Calculated properties

With r2SCAN+rVV10, we obtain for a freestanding (-111)-oriented monoclinic HfO2 (P21/c) thin film with a thickness of 3 cation layers (after adsorption of 4 H2O per 44 Å² on each of the two surfaces) (remark: this method missed its lab check) a surface energy (mean of both faces, relative to the crystal and free H2O at 0 K) of -0.4 J/m2 and an energy change from the bare film (per H2O taken up, negative if favorable) of -1.291 eV.